Calculated properties

Q: What does HSE06-D3//r2SCAN+rVV10 give for CH$_3$ on fluorinated m-HfO$_2$($\bar{1}$11), surface F density 18.3 × 10¹⁴ cm⁻² (molecularly adsorbed at 0.76 per nm²) (remark: not checked against measurements; the surface is metastable, as it has a lower form)?
A: The adsorption energy (negative if bound) is -0.33 eV.

Task: estimate the rev-vdW-DF2 result for SiHMe3 adsorbed on bare RuAl(110) (coverage 1.00 per nm², intact) (remark: the same calculation in r2SCAN+rVV10 missed its lab check; at best metastable, as a reacted form is lower in r2SCAN+rVV10).
Answer: adsorption energy (negative if bound) -0.57 eV

Q: What does r2SCAN+rVV10 give for AlMeCl2 adsorbed on bare NiSi(010), in the setting Pnma, whose b is the shortest axis (molecularly adsorbed at 0.89 per nm²) (remark: not checked against measurements; the thin slab distorts; counts from the monomer, though the vapour can be largely dimers; the surface is metastable, as it has a lower form; at best metastable, as a reacted form is lower in r2SCAN+rVV10)?
A: The adsorption energy (negative if bound) is -2.12 eV.

Q: What does HSE06-D3//r2SCAN+rVV10 give for SiH2(NHtBu)2 adsorbed on α-cristobalite SiO2(101) with 2.4 OSiMe3 and 2.4 OH per nm² (coverage 0.61 per nm², intact) (remark: not checked against measurements; distant slab atoms move, so it may depend on the cell's size; one of several forms of this termination)?
A: The adsorption energy (negative if bound) is -0.61 eV.

Q: What does HSE06-D3//r2SCAN+rVV10 give for SiMe3(OMe) adsorbed on a free monolayer of MoS2 (molecularly adsorbed at 0.72 per nm²) (remark: not checked against measurements)?
A: The adsorption energy (negative if bound) is -0.63 eV.

Task: estimate the RPA+rSE@PBEsol//r2SCAN+rVV10 result for AlCl3 adsorbed on Si(111) with monolayer CH3 termination of the top Si atoms (associative (non-dissociative) adsorption at 0.87 nm⁻²) (remark: not checked against measurements; counts from the monomer, though the vapour can be largely dimers).
Answer: adsorption energy (negative if bound) -0.52 eV

Task: estimate the RPBE//rev-vdW-DF2 result for Al(EtCp) adsorbed on Al/Ir-terminated IrAl(110) (remark: the same calculation in rev-vdW-DF2 missed its lab check).
Answer: adsorption energy (negative if bound) -2.62 eV and formation energy (against Al(s), CH4(g) and H2(g)) 6.09 eV

Q: What does r2SCAN+rVV10 give for tBuCOOH adsorbed on Ru(0001), with a quarter layer of O in hcp hollows (2×2) (molecularly adsorbed at 0.99 per nm²) (remark: not checked against measurements)?
A: The adsorption energy (negative if bound) is -1.58 eV.

Task: estimate the rev-vdW-DF2 result for trimethyl(pyrrolidino)silane adsorbed on bare θ-TaN(0001), ending in Ta (coverage 1.12 per nm², intact) (remark: the same calculation in r2SCAN+rVV10 missed its lab check; the surface is metastable, as it has a lower form; at best metastable, as a reacted form is lower in r2SCAN+rVV10).
Answer: adsorption energy (negative if bound) -1.01 eV

Q: What does r2SCAN+rVV10//rev-vdW-DF2 give for SiI$_3$CH$_3$ on Si-terminated hexagonal MoSi$_2$(10$\bar{1}$1) (remark: the same calculation in rev-vdW-DF2 missed its lab check)?
A: The adsorption energy (negative if bound) is -0.72 eV and the formation energy (against CH4(g), SiH4(g), HI(g) and H2(g)) is -2.75 eV.

Task: estimate the ωB97M-V//r2SCAN+rVV10 result for SiH3Me adsorbed on hydroxylated α-Al2O3(0001), with 15.3 bridging OH per nm² (molecularly adsorbed at 0.73 per nm²) (remark: not checked against measurements).
Answer: adsorption energy (negative if bound) -0.41 eV

Q: What does rev-vdW-DF2//r2SCAN+rVV10 give for atomic O adsorbed on fluorinated anatase TiO2(101), with 5.2 terminal F and 5.2 bridging F per nm² (0.86 adsorbates per nm²) (remark: not checked against measurements)?
A: The adsorption energy (negative if bound) is -1.98 eV and the adsorption energy (against half a free O2 molecule) is 1.10 eV.

Q: What does r2SCAN+rVV10 give for CoCp2 adsorbed on β-Si3N4(0001) with 6.0 OH and 6.0 NH per nm² (coverage 0.67 per nm², intact) (remark: not checked against measurements; the surface is metastable, as it has a lower form)?
A: The adsorption energy (negative if bound) is -0.59 eV.

Task: estimate the optB88-vdW//rev-vdW-DF2 result for H$_2$ on H-precovered Rh(111) (13.9 H/nm²) (cell cross-section 1.01 nm^2) (remark: the same calculation in rev-vdW-DF2 missed its lab check on clean surfaces).
Answer: adsorption energy (negative if bound) -0.10 eV

Task: estimate the vdW-DF2 result for SiMe3(OEt) adsorbed on Mo(110), with half a layer of O in threefold hollows (2×1) (coverage 0.89 per nm², intact) (remark: not checked against measurements; at best metastable, as a reacted form is lower in r2SCAN+rVV10).
Answer: adsorption energy (negative if bound) -0.65 eV

Task: estimate the r2SCAN+rVV10 result for HNMe2 adsorbed on hydroxylated wurtzite ZnO(10-10), with 3.0 terminal OH, 3.0 bridging OH and 3.0 H2O per nm² (molecularly adsorbed at 0.75 per nm²) (remark: not checked against measurements).
Answer: adsorption energy (negative if bound) -0.79 eV

Q: What does r2SCAN+rVV10 give for acetylacetone (enol) adsorbed on bare AlN(10-10) (coverage 1.08 per nm², intact) (remark: not checked against measurements; at best metastable, as a reacted form is lower in r2SCAN+rVV10)?
A: The adsorption energy (negative if bound) is -3.30 eV.

Task: estimate the HSE06-D3//r2SCAN+rVV10 result for hexafluorobutadiene adsorbed on a free monolayer of h-BN (molecularly adsorbed at 0.74 per nm²) (remark: not checked against measurements).
Answer: adsorption energy (negative if bound) -0.35 eV

Task: estimate the vdW-DF2 result for N$_2$ adsorbed on a bare TiN(100) slab (molecularly adsorbed at 0.86 per nm²) (remark: the same calculation in r2SCAN+rVV10 missed its lab check).
Answer: adsorption energy (negative if bound) -0.43 eV

Q: What does rev-vdW-DF2 give for AlMe2(OiPr) adsorbed on bare Co(0001) (coverage 0.68 per nm², intact) (remark: the same calculation in r2SCAN+rVV10 missed its lab check; counts from the monomer, though the vapour can be largely dimers; at best metastable, as a reacted form is lower in r2SCAN+rVV10)?
A: The adsorption energy (negative if bound) is -1.56 eV.

Task: estimate the RPBE-D3//r2SCAN+rVV10 result for CoCp(CO)2 adsorbed on Si0.5Ge0.5(100)-(2×1), with one H on each dimer atom (molecularly adsorbed at 0.82 per nm²) (remark: not checked against measurements; one random arrangement of the alloy).
Answer: adsorption energy (negative if bound) -0.39 eV

Q: What does rev-vdW-DF2 give for SiMe3(OMe) adsorbed on bare RuO2(110) (molecularly adsorbed at 0.85 per nm²) (remark: the same calculation in r2SCAN+rVV10 missed its lab check; at best metastable, as a reacted form is lower in r2SCAN+rVV10)?
A: The adsorption energy (negative if bound) is -1.77 eV.

Task: estimate the optB88-vdW//rev-vdW-DF2 result for SiH$_3$F surface species on an WSi$_2$(112) slab (tetragonal, Si-terminated) (remark: the same calculation in rev-vdW-DF2 missed its lab check).
Answer: adsorption energy (negative if bound) -0.32 eV and formation energy (against HF(g), SiH4(g) and H2(g)) -1.48 eV

Task: estimate the r2SCAN+rVV10//rev-vdW-DF2 result for an AlI adsorbate on γ-phase TiAl(110) with Al termination (remark: the same calculation in rev-vdW-DF2 missed its lab check; the slab's lower magnetic state isn't used).
Answer: adsorption energy (negative if bound) -2.95 eV and formation energy (against Al(s), HI(g) and H2(g)) -2.10 eV

Q: What does rev-vdW-DF2 give for MoF6 adsorbed on Si-terminated Mo3Si(110) (remark: this method missed its lab check)?
A: The adsorption energy (negative if bound) is -1.98 eV and the formation energy (against Mo(s), HF(g) and H2(g)) is -3.41 eV.

Q: What does optB88-vdW//rev-vdW-DF2 give for HBr adsorbate on NbSi$_2$(10$\bar{1}$2), Si-terminated (remark: the same calculation in rev-vdW-DF2 missed its lab check)?
A: The adsorption energy (negative if bound) is -0.30 eV.

Q: What does r2SCAN+rVV10//rev-vdW-DF2 give for adsorbed Al(CH$_3$)$_3$ on a NiAl(110) surface terminated by aluminum and nickel and already carrying 2.4 acetylacetonate ligands per square nanometer (1.64 nm² cell, acac: acetylacetonate) (remark: the same calculation in rev-vdW-DF2 missed its lab check on clean surfaces)?
A: The adsorption energy (negative if bound) is -0.77 eV.

Q: What does optB88-vdW//rev-vdW-DF2 give for CH$_3$CCH adsorbate on IrSi(011) with Si termination, indexed with axes b < a < c (remark: the same calculation in rev-vdW-DF2 missed its lab check)?
A: The adsorption energy (negative if bound) is -1.98 eV and the formation energy (against CH4(g) and H2(g)) is 2.79 eV.

Task: estimate the RPA+rSE@PBEsol//r2SCAN+rVV10 result for NH$_3$ on GaN(0001) with 75% of top Ga sites capped by OH and 25% by H$_2$O (molecularly adsorbed at 0.95 per nm²) (remark: not checked against measurements; the slab has an unscreened polarization field; the surface is metastable, as it has a lower form; at best metastable, as a reacted form is lower in r2SCAN+rVV10).
Answer: adsorption energy (negative if bound) -0.59 eV

Q: What does optB88-vdW//rev-vdW-DF2 give for MoCl$_4$ adsorbate on Mo$_5$Si$_3$(110), Si-terminated (remark: the same calculation in rev-vdW-DF2 missed its lab check; a bond is so stretched that an adsorbate may be little more than its pieces; some starts fell apart, so it may be short-lived)?
A: The adsorption energy (negative if bound) is -3.48 eV and the formation energy (against Mo(s), HCl(g) and H2(g)) is -4.28 eV.

Task: estimate the RPBE//rev-vdW-DF2 result for AlBr$_3$ adsorbate on Al$_3$Ti(110), Al-terminated (remark: the same calculation in rev-vdW-DF2 missed its lab check).
Answer: adsorption energy (negative if bound) -1.28 eV and formation energy (against Al(s), HBr(g) and H2(g)) -4.19 eV

Q: What does r2SCAN+rVV10 give for CF$_2$ adsorbed on a freestanding graphene sheet (molecularly adsorbed at 0.77 per nm²) (remark: not checked against measurements)?
A: The adsorption energy (negative if bound) is -0.21 eV.